crystal	symmetry	theory	remark	formation energy per atom [eV per atom]	observed
Pt5Mo	Cm, No. 8	LDA	-	-0.16	-
AlInNSb	Cm, No. 8	rVV10	-	-0.19	-
Mg2GeSiN4	Pc, No. 7	revPBE+D3	doubtful: it includes the strain energy of another functional's geometry	-1.07	-
Al6Se7	P21/m	LDA	doubtful: it includes the strain energy of another functional's geometry	-0.67	-
Nb2VCN2	P3m1, No. 156	PET-MAD-S 1.6 (machine-learned potential)	-	-1.03	-
PbSnCaCl6	P312, No. 149	GGA-PBEsol	-	-1.52	-
SnTi2Pb3O9	Cm, No. 8	GGA-PBEsol	-	-2.10	-
WTiN	Cm, No. 8	RPBE	doubtful: it includes the strain energy of another functional's geometry	-0.72	-
Fe2ScSrO5	Pmma, No. 51	PBE+U	-	-2.49	-
GaZn4Ni5	P4/m, No. 83	GGA-PBE	-	-0.27	-
VTiC2	R-3m, No. 166	r²SCAN	-	-0.83	-
YZnSi	P-62m	GGA-PBEsol	-	-0.59	-
Ge2InGa3S8	C222	SevenNet-0 (machine-learned potential)	-	-0.31	-
Ni2SbTe2	P6_3/mmc, No. 194	PET-OMat-S (machine-learned potential)	doubtful: it includes the strain energy of another functional's geometry	-0.27	-
SrO (strontium oxide)	P4/nmm, No. 129	RPBE	doubtful: it relaxed to a cell whose proportions differ from the given one's by over 8%	-2.30	SrO (Fm-3m): formation enthalpy = -592 kJ/mol (298 K)
AlGaTlP3	Imm2, No. 44	rSCAN	doubtful: it includes the strain energy of another functional's geometry	-0.36	-
SnPtMgLi	F-43m, No. 216	PET-MAD-S 1.6 (machine-learned potential)	-	-0.71	-
GaIn2PAs2	P3m1, No. 156	GGA-PBEsol	-	-0.23	-
VZrN2	P4/mmm, No. 123	GGA-PBE	doubtful: it includes the strain energy of another functional's geometry	-1.23	-
SiO2	C2/c	GGA-PBE	-	-2.81	SiO2 (quartz, P3121): formation enthalpy = -209.9 kcal/mol (298 K)
3C-silicon carbide	-	LAK	doubtful: it includes the strain energy of another functional's geometry	-0.30	formation enthalpy = -65.3 kJ/mol (cubic, beta, 298.15 K)
NiCu2Ag	F-43m, No. 216	SevenNet-0 (machine-learned potential)	-	0.20	-
Al3CoGd2	P6_3/mmc, No. 194	PBE+U	-	-0.44	-
TlI-type silver chloride	-	PET-OMat-S (machine-learned potential)	-	-0.53	AgCl (Fm-3m): formation enthalpy = -127.1 kJ/mol (298 K)